Task: estimate the transition-state theory on ωB97M-V//r²SCAN+rVV10 result for the reaction O-H* + MoO2Cl2 → O-MoO2Cl* + HCl at a full inhibitor layer of butylphosphonic acid (bound by BuPO3H2 + OH* → PC4H10O3* + H2O; 3.4 per nm²) on a-SiO2 with an OH site density of 4.1 sites/nm² (surface cell area 1.45 nm², p = 10 Pa) (remark: not checked against measurements; an unconfirmed saddle; one patch of a glass that a learned potential made; the slab has a lower form; with estimated vibrations).
Answer: log10 of the rate constant of the reaction from the adsorbed state in s⁻¹ (400 °C) -2.2

Q: What does transition-state theory on ωB97M-V//r²SCAN+rVV10 give for the reaction HfCp(NMe2)3 → HfCp(NMe2)3* (between the inhibitors; HfCp(NMe2)3 = (cyclopentadienyl)tris(dimethylamido)hafnium) at a full inhibitor layer of 1,3-dimethylimidazol-2-ylidene (bound by IMe + H* → C5H9N2*; 0.8 per nm²) on amorphous HfO2 with 6.7 OH per nm² (1.19 nm² cell, gas at 10 Pa) (remark: not checked against measurements; from a constrained structure, not a true saddle; one patch of a glass that a learned potential made; the top may be a constrained point on the way into the layer; with estimated vibrations)?
A: The log10 of the rate constant of the reaction from the adsorbed state in s⁻¹ (250 °C) is 9.1.